Mg2Cd2S3Se [P4/mmm] by PET-OMat-S (machine-learned potential) → bulk modulus 68 GPa
Al3GaSb4 [P-43m] by PBEsol → bulk modulus 54 GPa
Nb3TaVN5 [Cm] by MACE-MPA-0 (machine-learned potential) → bulk modulus 361 GPa
Hf3In [P63/mmc] by r2SCAN → bulk modulus 113 GPa
TaV3Cr2Co2 [I4mm] by PBEsol → bulk modulus 228 GPa
AuAgIn [P4/nmm] by MACE-MPA-0 (machine-learned potential) → bulk modulus 76 GPa
MnSb2 [Pa-3] by PBEsol → bulk modulus 70 GPa
AgCu5 [Cmmm] by EAM (force field) → bulk modulus 144 GPa
TiRhCoSn [F-43m] by PBEsol (remark: not the ground state) → bulk modulus 188 GPa
Sr2ZrMnO6 [Fm-3m] by HSE06 (remark: not the ground state) → bulk modulus 184 GPa
Ag2CuAl2 [Imm2] by PET-OMat-S (machine-learned potential) (remark: doubtful: it relaxed to a cell whose proportions differ from the given one's by over 8%) → bulk modulus 95 GPa
Fr2AsOF5 [I4mm] by PBEsol → bulk modulus 17 GPa